With MACE-MPA-0 (machine-learned potential), we obtain for AgAuSnO2 (C2/c) a volume of 18 Å³ per atom.